First-principles data

With ωB97M-V/SMD//B3LYP-D4, we obtain for the Ga(OH)2(H2O)-NHGa(OH)2(H2O) cluster model of GaN at the intermediate of its aqueous Ga-N bond cleavage by HF with H3O⁺ (3 further explicit waters, etchant at 1 mol/L, its parts already together, a path on which the metal first binds the new group; at this point: with the bond whole and a new group other than water on the metal) a Ga-N Wiberg bond order (bond to the leaving group) of 0.50 and a new-bond Ga–F Wiberg index of 0.53.
With ωB97M-V/SMD//B3LYP-D4, we obtain for the third transition state in the aqueous oxidation of the Ga-N bond of GaCl2(H2O)-NH2 (a cluster model of GaN) by Br2 (3 further explicit waters, etchant at 1 mol/L, multistep oxidation; at this point: Ga-Br forms) a Ga-N Wiberg bond order (bond to the leaving group) of 0.39, a central Ga atomic charge (IAO) of 0.93 e, an IAO-derived partial atomic charge on the N being displaced of -0.66 e and a Ga-Br Wiberg bond order (forming bond) of 0.26.